Relaxed structures from a DFT study of the aqueous equilibrium [Ce(H2PO4)2(H2O)6]⁺ ⇌ [Ce(HPO4)(H2PO4)(H2O)4] + 2 H2O + H⁺; ligand, in any protonation state: phosphate

They can include metastable forms and fragments. Learned potentials proposed many of the starting structures.

A dissolved species (1 Ce, 14 H, 13 O and 2 P atoms, charge +1, doublet), relaxed in B3LYP-D4 in a continuum of water:
30
pbc="F F F"
Ce -0.586 -0.959 0.209
O 0.063 0.657 1.868
P 1.067 1.79 1.759
O 1.76 2.055 3.166
O 2.292 1.286 0.851
O 0.545 3.102 1.258
O 0.555 0.754 -1.145
P 0.093 1.863 -2.084
O -1.257 1.668 -2.699
O 0.209 3.25 -1.327
O 1.122 2.002 -3.302
O -2.525 -0.126 -1.189
O -2.609 -1.036 1.808
O 1.865 -1.658 0.505
O -0.822 -3.43 0.871
O -0.383 -2.166 -2.069
H 2.041 -2.378 1.131
H -0.22 -4.066 0.452
H -2.174 0.577 -1.805
H -3.057 -1.887 1.939
H -0.667 -1.61 -2.813
H -3.24 0.288 -0.682
H 1.937 1.085 -0.053
H 2.375 -0.895 0.831
H 2.04 2.178 -3.034
H -2.452 -0.688 2.701
H 0.322 3.202 -0.32
H 0.515 -2.454 -2.299
H -0.821 -3.657 1.815
H 2.012 1.254 3.657

A dissolved species (1 Ce, 18 H, 15 O and 2 P atoms, charge +1, doublet), relaxed in B3LYP-D4 in a continuum of water:
36
pbc="F F F"
Ce -0.219 -0.85 0.094
O 1.011 0.618 1.704
P 1.271 2.096 1.527
O 2.106 2.693 2.74
O 2.253 2.301 0.281
O 0.037 2.949 1.374
O 0.377 1.134 -1.328
P -0.451 2.18 -2.062
O -1.77 1.719 -2.596
O -0.605 3.453 -1.126
O 0.368 2.735 -3.322
O -2.236 -0.681 -1.53
O -1.912 0.959 0.944
O -0.717 -1.284 2.708
O 2.305 -1.02 -0.605
O -1.995 -2.74 0.467
O 1.019 -2.921 1.17
O 0.138 -2.541 -1.873
H 2.72 -1.695 -0.044
H -1.652 -3.553 0.87
H -1.645 -1.144 2.951
H -2.149 0.189 -2.009
H 0.942 -3.762 0.692
H -1.375 1.753 1.168
H 1.064 -2.805 -1.995
H -2.196 -1.364 -2.217
H 1.818 1.904 -0.516
H 2.789 -0.202 -0.412
H 1.234 3.12 -3.101
H -2.53 1.253 0.257
H -0.243 -0.497 3.032
H 0.583 -3.066 2.025
H -0.371 3.3 -0.157
H -0.359 -3.371 -1.804
H -2.487 -3.029 -0.317
H 2.878 2.167 3.011

A dissolved species (1 Ce, 12 H, 12 O and 2 P atoms, charge +1, doublet), relaxed in B3LYP-D4 in a continuum of water:
27
pbc="F F F"
Ce -0.104 -0.276 0.043
O 2.596 2.676 -0.497
P 1.046 3.033 -0.761
O 0.705 2.976 -2.212
O 0.862 4.543 -0.282
O 0.308 2.087 0.162
O -2.182 -1.819 0.05
P -2.774 -1.214 1.301
O -2.731 -2.253 2.512
O -2.042 0.066 1.635
O -4.323 -0.897 1.193
O 0.24 -1.953 2.028
O 0.571 -2.457 -1.129
O -0.372 0.434 -2.379
O 2.449 -0.137 0.056
H 3.225 3.118 -1.093
H 1.034 4.697 0.663
H -1.814 -2.55 2.682
H -4.887 -1.643 0.924
H 0.609 -1.564 2.837
H 0.813 -2.71 1.823
H 1.19 -2.401 -1.874
H -0.171 -2.997 -1.446
H 0.002 1.343 -2.5
H 0.055 -0.128 -3.044
H 2.745 0.767 -0.177
H 2.948 -0.742 -0.516

A dissolved species (1 Ce, 18 H, 15 O and 2 P atoms, charge +1, doublet), relaxed in B3LYP-D4 in a continuum of water:
36
pbc="F F F"
Ce 0.529 0.497 0.398
O -2.132 0.01 0.428
P -3.162 -0.186 -0.815
O -3.276 1.307 -1.429
O -2.378 -0.966 -1.832
O -4.479 -0.661 -0.324
O 1.35 -2.722 -1.672
P 0.3 -2.99 -0.626
O 0.251 -1.929 0.458
O 0.487 -4.442 0.024
O -1.14 -3.205 -1.244
O -0.308 -0.394 2.735
O -0.786 2.487 -0.708
O 2.129 2.353 -0.526
O 0.168 -0.029 -2.142
O 0.174 2.481 2.073
O 2.7 -0.593 -0.604
O 2.542 0.521 2.047
H -0.326 2.862 -1.475
H 0.666 -0.845 -2.339
H 3.13 -0.062 -1.291
H 3.349 0.284 1.563
H -0.325 -1.351 2.565
H -0.247 2.244 2.914
H 3.06 2.211 -0.291
H -3.994 1.835 -1.04
H 2.38 -1.412 -1.059
H 1.398 -4.626 0.311
H 0.34 -0.275 3.447
H -0.779 -0.308 -2.184
H -1.66 2.2 -1.044
H 1.927 3.252 -0.222
H -0.434 3.11 1.65
H 2.731 1.378 2.46
H -1.634 -2.351 -1.458
H -2.548 0.316 1.252

A dissolved species (1 Ce, 16 H, 14 O and 2 P atoms, charge +1, doublet), relaxed in B3LYP-D4 in a continuum of water:
33
pbc="F F F"
Ce 0.196 0.587 -0.474
O 0.786 -1.81 0.01
P 1.39 -2.403 1.271
O 2.731 -1.85 1.647
O 1.556 -3.986 1.132
O 0.323 -2.259 2.445
O -0.631 0.127 1.966
P -2.055 0.628 1.768
O -2.093 1.465 0.515
O -2.629 1.359 3.053
O -3.081 -0.581 1.713
O 2.54 0.653 0.561
O -1.344 1.493 -2.329
O 1.717 2.061 -2.025
O 0.676 -0.774 -2.629
O 0.444 2.964 0.548
O -1.807 -1.398 -0.544
H 0.741 -4.458 0.887
H -0.139 -1.367 2.384
H -2.146 2.162 3.315
H -2.865 -1.126 0.914
H 3.259 0.864 -0.054
H 2.765 -0.228 0.961
H -2.243 1.608 -1.979
H -1.442 0.946 -3.124
H 2.482 1.593 -2.395
H 1.236 2.405 -2.795
H 1.308 -0.374 -3.247
H 1.081 -1.61 -2.345
H -0.435 3.357 0.668
H 0.939 3.589 -0.005
H -2.192 -1.614 -1.407
H -1.066 -2.024 -0.403

A dissolved species (1 Ce, 18 H, 15 O and 2 P atoms, charge +1, doublet), relaxed in B3LYP-D4 in a continuum of water:
36
pbc="F F F"
Ce 0.566 0.524 0.318
O -2.107 0.084 0.317
P -3.107 -0.165 -0.942
O -3.193 1.297 -1.63
O -2.301 -0.997 -1.9
O -4.439 -0.608 -0.464
O 1.423 -2.783 -1.56
P 0.328 -2.997 -0.547
O 0.241 -1.892 0.49
O 0.476 -4.423 0.168
O -1.088 -3.224 -1.215
O -0.341 -0.242 2.673
O -0.698 2.485 -0.948
O 2.196 2.373 -0.554
O 0.25 -0.092 -2.192
O 0.029 2.607 1.806
O 2.733 -0.575 -0.637
O 2.5 0.725 2.049
H -0.211 2.79 -1.729
H 0.746 -0.909 -2.38
H 2.431 -1.451 -0.989
H 2.606 -0.06 2.611
H -0.343 -1.207 2.559
H -0.508 2.421 2.592
H 3.132 2.154 -0.425
H -3.913 1.852 -1.281
H 3.385 -0.775 0.051
H 1.381 -4.617 0.466
H 0.276 -0.073 3.402
H -0.699 -0.368 -2.242
H -1.571 2.191 -1.282
H 2.079 3.244 -0.141
H -0.524 3.172 1.24
H 2.382 1.463 2.668
H -1.574 -2.375 -1.461
H -2.54 0.451 1.107

A dissolved species with 12 outer waters (1 Ce, 42 H, 27 O and 2 P atoms, charge +1, doublet), relaxed in B3LYP-D4 in a continuum of water:
72
pbc="F F F"
Ce -0.26 -0.249 0.109
O 0.749 -2.318 0.776
P 0.847 -3.138 2.051
O 2.154 -4.029 2.032
O 0.773 -2.292 3.303
O -0.265 -4.27 2.045
O -2.44 -1.353 -0.19
P -2.907 -2.792 -0.017
O -2.653 -3.361 1.356
O -2.212 -3.668 -1.145
O -4.455 -2.911 -0.307
O 1.097 0.229 2.288
O 2.103 -0.324 -1.186
O -0.141 -2.256 -1.845
O -1.59 -1.023 2.54
O 1.048 2.132 0.152
O -2.034 1.707 0.297
O -0.685 0.698 -2.289
H -1.829 2.656 0.114
H 0.731 0.969 2.845
H 2.003 1.974 0.219
H 2.728 -0.255 -0.412
H 0.678 -2.703 -1.58
H -2.11 -1.807 2.262
H -0.263 0.216 -3.033
H -1.395 -3.204 -1.51
H 3.004 -3.485 1.952
H -0.851 -1.4 3.064
H -4.758 -2.469 -1.165
H -0.407 1.64 -2.364
H 0.903 2.57 -0.721
H -2.731 1.47 -0.347
H 2.164 0.535 -1.632
H 0.003 -1.925 -2.764
H 1.049 -0.597 2.827
H -1.179 -3.938 1.774
O 0.418 4.221 1.796
H 1.139 4.864 1.875
H 0.766 3.491 1.225
O -3.522 0.439 -1.847
H -3.21 -0.265 -1.223
H -2.706 0.629 -2.349
O 3.519 -0.075 1.086
H 2.697 0.107 1.605
H 3.963 0.8 1
O 2.951 -1.716 -3.429
H 3.74 -1.27 -3.77
H 2.764 -1.284 -2.562
O -1.48 4.363 -0.168
H -0.872 4.546 0.588
H -2.202 5.007 -0.11
O -5.225 -1.654 -2.49
H -4.974 -2.121 -3.302
H -4.656 -0.848 -2.465
O -0.033 2.231 3.72
H -0.982 2.016 3.547
H 0.138 3.027 3.171
O -2.61 1.454 3.027
H -2.544 1.683 2.074
H -2.352 0.504 3.014
O 4.504 2.482 0.737
H 4.417 2.783 -0.182
H 3.984 3.119 1.252
O 0.445 -0.997 -4.181
H 0.138 -1.273 -5.057
H 1.407 -1.228 -4.125
O 4.335 -2.584 1.816
H 4.915 -2.923 1.117
H 4.11 -1.659 1.542
O 0.11 3.32 -2.112
H -0.511 3.871 -1.579
H 0.55 3.913 -2.738

A dissolved species with 12 outer waters (1 Ce, 42 H, 27 O and 2 P atoms, charge +1, doublet), relaxed in B3LYP-D4 in a continuum of water:
72
pbc="F F F"
Ce 0.172 0.018 -0.201
O 1.092 -2.075 0.647
P 1.153 -2.786 1.984
O 2.5 -3.597 2.141
O 0.959 -1.836 3.157
O 0.099 -3.965 2.028
O -1.702 -1.474 -0.764
P -1.933 -2.97 -0.695
O -2.093 -3.578 0.673
O -0.761 -3.713 -1.466
O -3.268 -3.312 -1.502
O 1.715 0.553 1.962
O 2.632 0.115 -1.152
O 0.784 -1.767 -2.283
O -1.097 -0.311 2.114
O 0.861 2.495 -0.003
O -2.005 1.509 -0.148
O -0.077 1.092 -2.582
H -2.031 2.169 -0.872
H 1.434 1.382 2.412
H 0.846 2.887 0.896
H 3.323 0.177 -0.455
H 1.747 -1.681 -2.353
H -1.965 -0.793 2.118
H -0.34 0.479 -3.308
H -0.063 -3.072 -1.798
H 3.313 -3.021 2.359
H -0.488 -0.846 2.671
H -3.436 -2.666 -2.229
H -0.72 1.839 -2.594
H 0.8 3.232 -0.647
H -2.863 1.027 -0.167
H 2.758 0.883 -1.747
H 0.402 -1.511 -3.152
H 1.521 -0.195 2.571
H -0.756 -3.8 1.509
O -1.653 3.306 -2.257
H -2.233 3.655 -2.95
H -0.857 3.886 -2.236
O -3.144 -1.032 -3.072
H -2.665 -0.813 -2.242
H -3.841 -0.365 -3.168
O 2.954 -1.385 4.955
H 2.175 -1.532 4.361
H 2.916 -0.446 5.193
O -3.48 -1.604 2.089
H -3.108 -2.4 1.645
H -3.889 -1.083 1.365
O -4.374 0.06 -0.017
H -4.53 -0.463 -0.82
H -5.193 0.564 0.117
O 4.517 -2.092 2.792
H 4.504 -1.318 2.181
H 4.119 -1.754 3.629
O -0.739 -0.857 -4.366
H -0.698 -0.802 -5.332
H -1.687 -0.967 -4.118
O 0.857 4.384 -2.046
H 1.513 3.824 -2.522
H 1.258 5.26 -1.946
O 2.331 2.255 -3
H 1.449 1.801 -2.993
H 2.674 2.152 -3.901
O 0.718 3.002 2.693
H 0.959 3.721 3.295
H -0.264 2.869 2.769
O -1.877 2.274 2.578
H -1.615 1.328 2.657
H -2.026 2.328 1.61
O 4.22 0.117 1.121
H 3.359 0.397 1.529
H 4.84 0.844 1.282

A dissolved species with 12 outer waters (1 Ce, 40 H, 26 O and 2 P atoms, charge +1, doublet), relaxed in B3LYP-D4 in a continuum of water:
69
pbc="F F F"
Ce 0.741 0.341 -0.192
O 0.245 -0.289 2.128
P -0.662 0.228 3.23
O -1.975 0.794 2.736
O 0.132 1.238 4.139
O -0.973 -0.946 4.269
O 2.788 1.116 0.867
P 3.194 1.676 2.214
O 3.835 0.561 3.117
O 4.463 2.64 2.055
O 2.082 2.422 2.923
O 0.916 2.107 -2.054
O 0.308 2.713 0.871
O 0.291 -2.245 -0.195
O -1.792 0.516 0.004
O -0.338 -0.493 -2.51
O 2.84 -0.697 -1.383
H 0.922 1.688 3.681
H -1.767 -1.459 3.992
H 3.348 -0.347 3.054
H 4.253 3.498 1.649
H 1.361 1.869 -2.907
H 1.302 2.964 -1.754
H -0.596 2.991 1.162
H 0.866 2.715 1.685
H -0.625 -2.454 0.138
H 0.304 -2.574 -1.107
H -1.995 0.701 0.949
H -1.997 1.327 -0.519
H -1.147 -1.048 -2.359
H -0.652 0.276 -3.01
H 2.643 -1.006 -2.302
H 3.569 -0.064 -1.459
O -2.576 -5.513 0.754
H -1.73 -5.987 0.784
H -3.052 -5.915 0.01
O -3.487 0.603 -3.16
H -3.258 -0.259 -2.75
H -3.378 0.461 -4.113
O 2.944 -2.824 0.487
H 1.973 -2.881 0.374
H 3.166 -2.106 -0.142
O -2.635 -1.853 -2.048
H -2.589 -2.187 -1.115
H -2.826 -2.629 -2.597
O -2.127 3.379 1.904
H -2.841 3.421 1.251
H -2.181 2.468 2.285
O -1.947 2.518 -1.863
H -0.995 2.404 -2.062
H -2.424 1.886 -2.449
O 2.522 -1.619 2.921
H 1.649 -1.221 2.688
H 2.793 -2.081 2.089
O 2.185 1.381 -4.352
H 2.122 0.399 -4.343
H 1.731 1.657 -5.163
O 1.867 -1.314 -3.825
H 0.957 -1.199 -3.453
H 1.87 -2.14 -4.33
O -3.256 -1.649 2.794
H -3.162 -0.678 2.683
H -4.167 -1.805 3.086
O -2.245 -2.793 0.488
H -2.642 -2.385 1.293
H -2.375 -3.767 0.582
O 1.756 4.362 -0.751
H 1.291 5.177 -0.994
H 1.185 3.926 -0.073

A dissolved species with 12 outer waters (1 Ce, 40 H, 26 O and 2 P atoms, charge +1, doublet), relaxed in B3LYP-D4 in a continuum of water:
69
pbc="F F F"
Ce -0.107 0.043 -0.794
O -0.221 -0.656 1.51
P -1.062 -0.459 2.754
O -2.51 -0.113 2.469
O -0.397 0.631 3.678
O -0.979 -1.774 3.642
O 2.01 0.897 0.116
P 2.506 1.364 1.475
O 3.264 0.195 2.205
O 3.652 2.433 1.298
O 1.394 1.943 2.342
O 0.516 1.841 -2.585
O -0.628 2.287 0.498
O -0.704 -2.422 -0.661
O -2.697 0.114 -0.253
O -1.382 -0.585 -3.039
O 1.775 -1.072 -2.196
H 0.347 1.135 3.202
H -1.195 -2.575 3.084
H 2.859 -0.735 2.042
H 3.305 3.341 0.989
H 1.469 1.715 -2.764
H 0.473 2.74 -2.181
H -1.499 2.422 0.95
H 0.036 2.26 1.228
H -0.97 -2.824 0.193
H -0.296 -3.142 -1.197
H -2.734 0.041 0.733
H -3.073 0.983 -0.461
H -2.242 -1.024 -2.81
H -1.61 0.183 -3.586
H 1.453 -1.497 -3.025
H 2.432 -0.382 -2.441
O 0.495 4.154 -1.083
H -0.064 4.914 -1.304
H -0.031 3.602 -0.447
O 2.107 -2.072 1.818
H 1.209 -1.685 1.699
H 2.32 -2.499 0.95
O 3.244 1.212 -2.281
H 3.017 1.211 -1.32
H 4.186 1.422 -2.353
O 1.286 4.59 3.009
H 1.285 3.617 2.835
H 0.354 4.853 2.971
O 2.651 4.733 0.605
H 2.153 4.879 1.445
H 1.942 4.568 -0.06
O 0.529 -4.307 -2.224
H 0.035 -5.116 -2.42
H 0.489 -3.761 -3.043
O 0.392 -2.352 -4.157
H -0.35 -1.743 -3.924
H 0.488 -2.32 -5.12
O -2.898 2.567 1.99
H -3.744 2.686 1.533
H -2.879 1.617 2.257
O -3.674 -1.698 -2.059
H -3.46 -1.149 -1.27
H -3.458 -2.606 -1.797
O -4.068 -2.322 1.806
H -3.604 -1.493 2.073
H -4.423 -2.133 0.924
O 2.686 -3.152 -0.64
H 2.043 -3.805 -0.975
H 2.476 -2.359 -1.187
O -1.655 -3.558 1.76
H -1.658 -4.521 1.864
H -2.606 -3.278 1.712

A dissolved species (1 Ce, 13 H, 13 O and 2 P atoms, doublet), relaxed in B3LYP-D4 in a continuum of water:
29
pbc="F F F"
Ce -0.298 0.883 -0.194
O -1.258 -1.26 0.07
P -0.626 -2.631 0.366
O -1.64 -3.758 -0.211
O 0.71 -2.768 -0.376
O -0.532 -2.933 1.846
O 1.302 0.272 1.402
P 2.214 -0.747 2.086
O 3.386 -0.193 2.82
O 2.732 -1.774 0.979
O 1.329 -1.611 3.092
O -2.543 1.357 1.01
O 1.39 2.351 -1.515
O -1.584 1.336 -2.403
O 1.071 -0.571 -1.82
O -0.209 3.219 0.939
H -1.769 2.262 -2.627
H 0.971 -1.48 -1.418
H -0.941 3.838 0.786
H 1.709 1.987 -2.356
H -3.263 0.734 0.823
H 0.692 -0.626 -2.71
H -1.786 -3.686 -1.169
H 1.988 -2.189 0.434
H 0.575 -2.125 2.64
H -2.428 0.871 -2.522
H -2.944 2.239 0.962
H 1.152 3.273 -1.703
H 0.599 3.731 0.774
